Simulation summary

| Formula | Case | Method | Remark | ¹⁷O NMR quadrupolar coupling parameter C_Q [MHz] |
|---|---|---|---|---|
| a-InGaZnO$_4$ | O atom (bonded to 1 In, 1 Ga and 2 Zn; 3.84 Å from the defect) at an O vacancy (charge 0; the missing O was bonded to 2 Ga and 1 Zn; nearest metals In at 2.1 Å, Zn at 2.1 Å, Ga at 2.2 Å, Ga at 2.9 Å and In at 3.2 Å) | LAK on r2SCAN geometries | such values missed their lab check; a learned potential made the glass | 1.31 |